Computed values

BiSbTe3, two-dimensional (2D) nanosheet, in-plane strain: -1%, biaxial
functional: GGA-PBEsol
remark: without LO-TO splitting
highest phonon wavenumber at q = 0 (without LO–TO splitting): 175 1/cm

tetragonal As3In3Mg2 in P4mm
functional: PET-OMat-S (machine-learned potential)
remark: doubtful: it relaxed to a cell whose proportions differ from the given one's by over 8%; without LO-TO splitting
highest phonon wavenumber at q = 0 (without LO–TO splitting): 189 1/cm

vanadium pentoxide, two-dimensional (2D) nanosheet, uniaxial strain of +3% parallel to the shortest primitive vector, no Poisson relaxation
functional: HSE06
EA: 6.2 eV

cubic CaGeMg in F-43m, (111) in-plane biaxial strain of -3%
functional: PBE+D3
elastic strain energy: 12.65 meV per atom
mean in-plane normal stress in the tension-positive convention: -2.742 GPa

orthorhombic Ag2S4SnTl2 in Ibam
functional: GGA-PBE
formation energy from the elements: -0.3 eV/atom

monoclinic ordered AlP0.75As0.25 in Cm
functional: r²SCAN+D3(BJ)
orientationally averaged effective hole mass (harmonic average): 0.342 m₀
Hill shear modulus: 50.09 GPa
Hill Young's modulus EH: 126.5 GPa
Poisson's ratio (Hill): 0.263
Vickers hardness HV from an empirical formula: 7.564 GPa

hexagonal AlNTi2 in P6_3/mmc, (0001) in-plane biaxial strain of -3%
functional: GGA-PBEsol
computed band gap: 0.0 eV
expt.: unstrained AlNTi2 (MAX phase, P63/mmc): band gap 0 eV (a metal, no gap)

Ga4Se3S in P3m1
functional: PBE+D3(BJ)
crystallographic density Dx: 4.804 g cm⁻³
average distance from each atom to its closest neighbor: 2.434 Å
a-axis length: 3.723 Å
c: 15.78 Å
average of the 4 shortest interatomic distances from the Ga site: 2.442 Å

RuPt in P4/mmm, -0.8% biaxial strain in the (001) plane
functional: PET-OMAD-S (machine-learned potential)
remark: without LO-TO splitting
highest phonon wavenumber at q = 0 (without LO–TO splitting): 208 1/cm

rhombohedral C5HfNb4 in R-3m
functional: PET-OMat-S (machine-learned potential)
remark: without LO-TO splitting
highest phonon wavenumber at q = 0 (without LO–TO splitting): 636 1/cm

tetragonal CoLaPtSi2 in I-4m2
functional: GGA-PBE
computed band gap: 0.0 eV

tetragonal ordered PbS0.5Se0.5 in P-4m2
functional: GGA-PBEsol
remark: without LO-TO splitting
highest phonon wavenumber at q = 0 (without LO–TO splitting): 197 1/cm

trigonal Cd3SeTe2 in P3m1
functional: GGA-PBEsol
cell volume per atom: 32 Å^3/atom

CrSi2 in I4/mmm
functional: r²SCAN+rVV10
remark: doubtful
N(E) within ~0.2 eV of EF: 0.057 states/eV per atom

GaAl2PAs2 in P3m1, +1.5% uniaxial strain along [0001], other dimensions held
functional: GW (G0W0 from PBE)
computed smallest valence-to-conduction band gap at the same k-point: 1.724 eV

rhombohedral Co3Mo4 in R3, under 10 GPa pressure
functional: LAK
N(E) within ~0.2 eV of EF: 0.686 states/eV per atom
spin polarisation near the Fermi level: -33.99 %
maximum site-projected spin moment: 1.602 μ_B

Sn2ZrTiO6 in Pmm2, +3% uniaxial strain along [010], other dimensions held
functional: GGA-PBEsol
remark: doubtful
orientationally averaged effective hole mass (harmonic average): 0.501 m₀

hexagonal Cu6GeZn in P-6m2, (0001) in-plane biaxial strain of +0.8%
functional: PET-OMAD-S (machine-learned potential)
cell volume per atom: 12 Å^3/atom

ZrHfO4 in P-4m2, +2% biaxial strain in the (001) plane
functional: GGA-PBE
remark: without LO-TO splitting
highest phonon wavenumber at q = 0 (without LO–TO splitting): 613 1/cm

tetragonal Al2As3Ga in I-4m2, using the GaAl2P3 cell parameters
functional: PET-OMat-S (machine-learned potential)
Hill shear modulus: 37.69 GPa
Hill Young's modulus EH: 101.3 GPa
stiffness matrix element C11: 167.0 GPa
stiffness matrix element C12: 64.13 GPa
stiffness matrix element C13: 91.96 GPa
stiffness matrix element C33: 139.2 GPa

rhombohedral Co3IrSi4 in R3, (0001) in-plane biaxial strain of -2%
functional: GFN1-xTB (tight binding)
cell volume per atom: 12 Å^3/atom

tetragonal FeO6Sn2Tl in P4mm
functional: PBE+U
magnetic moment per atom: 0.0 μ_B/atom

Na4Br3Cl in Pm-3m
functional: r²SCAN
formation energy from the elements: -1.9 eV/atom

In5As3Sb2 in Imm2
functional: SevenNet-0 (machine-learned potential)
lowest q = 0 optical phonon frequency ν_opt (minus sign if imaginary): 36.09 1/cm